Computed values

We ran DFT (r2SCAN) on RaH2Cl4 (Fddd) and found that its r2SCAN Eg w/o SOC is 6.19 eV.

When Sn₃FeY₃ (C2/m) is calculated with DFT (r2SCAN), the Bader partial charge averaged over Y sites is 1.56 e, the Bader partial charge averaged over Fe sites is -0.32 e and the Bader partial charge averaged over Sn sites is -1.45 e.

We ran DFT (r2SCAN) on In₂Rh₄CrSc (P4/mmm) and found that its maximum integrated spin magnetization within an atomic sphere is 3.21 μB.

When CoMgSi₂ (Cmcm) is calculated with DFT (r2SCAN), the worst-axis ρ0λ is 20.7 ×10⁻¹⁶ Ω m².

We ran r2SCAN+rVV10 shifted to the HSE06 gap on Mn(C4H4N2)2(SeCN)2 (C2/m) and found that its index of refraction at 589 nm for light polarized 31° from the c-axis is 1.71, its b-axis refractive index at 589 nm is 1.77 and its refractive index at 589 nm for light polarized at 58° to a is 2.32.

When VCuSrTe₃ (P2₁/m) is calculated with r2SCAN+rVV10, the EFG Vzz (Sr) is 2.88 ×10²¹ V/m², the EFG asymmetry parameter η at the Sr site is 0.67, the modulus of the strontium nuclear quadrupole coupling e²Qq/h is 21.3 MHz, the highest nuclear quadrupole resonance frequency of strontium is 3.41 MHz, the EFG Vzz (Cu) is 1.27 ×10²¹ V/m² and the EFG asymmetry parameter η at the Cu site is 0.51.

We ran DFT (r2SCAN) on Ca2MgPt2 (C2/c) and found that its DOS at EF is 0.36 per eV per atom.

When Sn₄CuRh₃Sr₂ (P-4m2) is calculated with DFT (r2SCAN), the mean Bader basin volume V_Bader of Sr is 19.1 Å3, the mean Bader basin volume V_Bader of Rh is 24.4 Å3, the mean Bader basin volume V_Bader of Cu is 17.7 Å3 and the mean Bader basin volume V_Bader of Sn is 23.5 Å3.

We ran r2SCAN+rVV10 on SnScTe₃ (P2₁/m) and found that its interband part of Im ε(ω) at a photon energy of 0.5 eV is 12, its interband part of Im ε(ω) at a photon energy of 0.75 eV is 6.7, its interband part of Im ε(ω) at a photon energy of 1 eV is 7.9, its interband part of Im ε(ω) at a photon energy of 1.25 eV is 5.8, its interband part of Im ε(ω) at a photon energy of 1.5 eV is 4.8 and its interband part of Im ε(ω) at a photon energy of 2 eV is 8.5.

When Au₂PtY₅ (Pbam) is calculated with DFT (r2SCAN), the DOS at EF is 0.83 per eV per atom.

When CsMgAs (P4/nmm) is calculated with r2SCAN+rVV10, the effective mass of conduction electrons within the a–b plane is 0.34 m_e and the electron effective mass along c is 1.3 m_e.

We ran DFT (r2SCAN) on Ni₂Fe₃N (P4₁32) and found that its cell volume per atom is 10.2 Å³/atom.